Calculated properties

cadmium rhodium bromide (CdRhBr6) in R-3 was studied in SevenNet-0 (machine-learned potential), where its shear modulus (Hill average) equals 7.18 GPa, its Young's modulus (Hill average) equals 19.03 GPa, its elastic constant C11 equals 25.29 GPa, its elastic constant C12 equals 11.67 GPa, its elastic constant C13 equals 14.39 GPa and its elastic constant C33 equals 35.30 GPa.
TiPdSi in P63mc was studied in MACE-MPA-0 (machine-learned potential) (remark: doubtful: it relaxed to a cell whose proportions differ from the given one's by over 8%), where its shear modulus (Hill average) equals 49.36 GPa, its Young's modulus (Hill average) equals 130.0 GPa, its energy relative to the Pnma structure equals 101.7 meV/atom, its Poisson's ratio (Hill average) equals 0.317, its longitudinal speed of sound in a polycrystal equals 5.215 km/s and its transverse speed of sound in a polycrystal equals 2.702 km/s.
Within SG4, GaAlAsSb in Pmc21 is found to have a shear modulus (Hill average) of 32.54 GPa, a Young's modulus (Hill average) of 82.95 GPa, a Poisson's ratio (Hill average) of 0.275, a Vickers hardness (empirical estimate) of 4.913 GPa, a longitudinal speed of sound in a polycrystal of 4.690 km/s and a transverse speed of sound in a polycrystal of 2.614 km/s.
Within SevenNet-l3i5 (machine-learned potential), NOTi6 in R-3 is found to have a shear modulus (Hill average) of 47.96 GPa, a Young's modulus (Hill average) of 125.2 GPa, an elastic constant C11 of 151.0 GPa, an elastic constant C12 of 71.30 GPa, an elastic constant C13 of 78.92 GPa and an elastic constant C33 of 221.2 GPa.
Within MACE-MPA-0 (machine-learned potential), Al8As4N3Sb in P3m1 (remark: doubtful: it relaxed to a cell whose proportions differ from the given one's by over 8%) is found to have a shear modulus (Hill average) of 28.51 GPa, a Young's modulus (Hill average) of 76.95 GPa, an elastic constant C11 of 105.3 GPa, an elastic constant C12 of 66.81 GPa, an elastic constant C13 of 66.83 GPa and an elastic constant C33 of 174.4 GPa.
Within GGA-PBEsol, ordered Cd0.5Mg0.5O in Cmc21 is found to have a shear modulus (Hill average) of 35.56 GPa, a Young's modulus (Hill average) of 97.18 GPa, a Poisson's ratio (Hill average) of 0.366, a longitudinal speed of sound in a polycrystal of 5.592 km/s and a transverse speed of sound in a polycrystal of 2.567 km/s.
intermetallic ScCd2Zn in Fm-3m (cell parameters taken from ScAu2Zn) was studied in PET-MAD-S 1.6 (machine-learned potential), where its shear modulus (Hill average) equals 34.69 GPa, its Young's modulus (Hill average) equals 94.83 GPa, its elastic constant C11 equals 140.9 GPa, its elastic constant C12 equals 107.5 GPa, its elastic constant C44 equals 56.28 GPa and its Poisson's ratio (Hill average) equals 0.367.
Within PET-OMat-S (machine-learned potential), intermetallic ZnNi5 in R32 is found to have a shear modulus (Hill average) of 69.03 GPa, a Young's modulus (Hill average) of 183.9 GPa, an energy relative to the Cmmm structure of 25.23 meV/atom, a Poisson's ratio (Hill average) of 0.332, a longitudinal speed of sound in a polycrystal of 5.551 km/s and a transverse speed of sound in a polycrystal of 2.785 km/s.
Within r2SCAN+rVV10, GeSSe in P63mc is found to have a shear modulus (Hill average) of 24.96 GPa, a Young's modulus (Hill average) of 61.75 GPa, an elastic constant C11 of 149.9 GPa, an elastic constant C12 of 43.30 GPa, an elastic constant C13 of 11.40 GPa and an elastic constant C33 of 30.37 GPa.
Within HSEsol, manganese carbide (Mn6C) in P-31m is found to have a shear modulus (Hill average) of 192.7 GPa, a Young's modulus (Hill average) of 490.9 GPa, an elastic constant C11 of 607.9 GPa, an elastic constant C12 of 230.4 GPa, an elastic constant C13 of 237.7 GPa and an elastic constant C33 of 629.4 GPa.
magnesium ruthenium phosphide (MgRu2P) in Cmcm was studied in MACE-MPA-0 (machine-learned potential), where its shear modulus (Hill average) equals 69.96 GPa, its Young's modulus (Hill average) equals 179.7 GPa, its Poisson's ratio (Hill average) equals 0.284, its longitudinal speed of sound in a polycrystal equals 5.584 km/s, its transverse speed of sound in a polycrystal equals 3.066 km/s and its elastic Debye temperature equals 418.6 K.
AsCdK4P in R3m was studied in PET-OMat-S (machine-learned potential), where its shear modulus (Hill average) equals 7.26 GPa, its Young's modulus (Hill average) equals 18.81 GPa, its elastic constant C11 equals 26.84 GPa, its elastic constant C12 equals 8.75 GPa, its elastic constant C13 equals 8.10 GPa and its elastic constant C33 equals 35.12 GPa.
Within SevenNet-0 (machine-learned potential), intermetallic Rh4Ni3 in Cm is found to have a shear modulus (Hill average) of 65.08 GPa, a Young's modulus (Hill average) of 179.7 GPa, a Poisson's ratio (Hill average) of 0.380, a longitudinal speed of sound in a polycrystal of 5.607 km/s, a transverse speed of sound in a polycrystal of 2.464 km/s and an elastic Debye temperature of 352.2 K.
Co2CuPtRu2Si6 in Pm was studied in MACE-MPA-0 (machine-learned potential) (remark: doubtful: it relaxed to a cell whose proportions differ from the given one's by over 8%), where its shear modulus (Hill average) equals 27.67 GPa, its Young's modulus (Hill average) equals 77.71 GPa, its Poisson's ratio (Hill average) equals 0.404, its longitudinal speed of sound in a polycrystal equals 4.871 km/s, its transverse speed of sound in a polycrystal equals 1.954 km/s and its elastic Debye temperature equals 271.7 K.
Within PET-OMat-S (machine-learned potential), Pd3FePt4 in P4/mmm (on the lattice of Mn3FePt4) is found to have a shear modulus (Hill average) of 56.39 GPa, a Young's modulus (Hill average) of 145.4 GPa, an elastic constant C11 of 154.8 GPa, an elastic constant C12 of 61.89 GPa, an elastic constant C13 of 122.6 GPa and an elastic constant C33 of 198.4 GPa.
Li2In2Te3S in C2 was studied in PET-OMAD-S (machine-learned potential), where its shear modulus (Hill average) equals 11.99 GPa, its Young's modulus (Hill average) equals 31.48 GPa, its Poisson's ratio (Hill average) equals 0.313, its longitudinal speed of sound in a polycrystal equals 3.082 km/s, its transverse speed of sound in a polycrystal equals 1.609 km/s and its elastic Debye temperature equals 173.4 K.
intermetallic TaWCo3Ni3 in Amm2 was studied in EAM (force field), where its shear modulus (Hill average) equals 41.10 GPa, its Young's modulus (Hill average) equals 113.7 GPa, its Poisson's ratio (Hill average) equals 0.384, its longitudinal speed of sound in a polycrystal equals 4.212 km/s, its transverse speed of sound in a polycrystal equals 1.831 km/s and its elastic Debye temperature equals 267.8 K.
Sb3TeY4 in Pmm2 was studied in PET-OMAD-S (machine-learned potential), where its shear modulus (Hill average) equals 33.67 GPa, its Young's modulus (Hill average) equals 85.27 GPa, its Poisson's ratio (Hill average) equals 0.266, its longitudinal speed of sound in a polycrystal equals 4.197 km/s, its transverse speed of sound in a polycrystal equals 2.369 km/s and its elastic Debye temperature equals 254.3 K.
Within GGA-PBEsol, intermetallic Pt4PdNi5 in P4/mmm is found to have a shear modulus (Hill average) of 102.2 GPa, a Young's modulus (Hill average) of 268.9 GPa, an elastic constant C11 of 400.2 GPa, an elastic constant C12 of 153.5 GPa, an elastic constant C13 of 196.2 GPa and an elastic constant C33 of 300.6 GPa.
strontium cadmium tin germanide (Sr3Cd2SnGe) in C2/m was studied in PET-OMat-S (machine-learned potential), where its shear modulus (Hill average) equals 14.00 GPa, its Young's modulus (Hill average) equals 36.42 GPa, its highest zone-centre vibration of the computed cell equals 166.1 cm⁻¹, its energy relative to the Imm2 order equals -1.244 meV/atom, its Poisson's ratio (Hill average) equals 0.301 and its longitudinal speed of sound in a polycrystal equals 3.151 km/s.
Within GGA-PBEsol, ZnSiSbAs in I212121 is found to have a shear modulus (Hill average) of 36.30 GPa, a Young's modulus (Hill average) of 91.67 GPa, a Poisson's ratio (Hill average) of 0.263, a longitudinal speed of sound in a polycrystal of 4.758 km/s and a transverse speed of sound in a polycrystal of 2.700 km/s.
intermetallic CsNa2Bi in Fm-3m was studied in GGA-PBEsol, where its shear modulus (Hill average) equals 8.42 GPa, its Young's modulus (Hill average) equals 21.63 GPa, its elastic constant C11 equals 33.52 GPa, its elastic constant C12 equals 8.30 GPa, its elastic constant C44 equals 6.39 GPa and its longitudinal speed of sound in a polycrystal equals 2.411 km/s.
manganese aluminum germanide (MnAl6Ge2) in P-62m (cell parameters taken from MnAl6Si2) was studied in MACE-MPA-0 (machine-learned potential), where its shear modulus (Hill average) equals 31.34 GPa, its Young's modulus (Hill average) equals 86.28 GPa, its elastic constant C11 equals 161.5 GPa, its elastic constant C12 equals 94.50 GPa, its elastic constant C13 equals 103.0 GPa and its elastic constant C33 equals 128.5 GPa.
Within PET-OMat-S (machine-learned potential), Ni3Fe2Co2 in Imm2 is found to have a shear modulus (Hill average) of 81.39 GPa, a Young's modulus (Hill average) of 211.2 GPa, a Poisson's ratio (Hill average) of 0.297, a longitudinal speed of sound in a polycrystal of 5.691 km/s, a transverse speed of sound in a polycrystal of 3.058 km/s and an elastic Debye temperature of 456.3 K.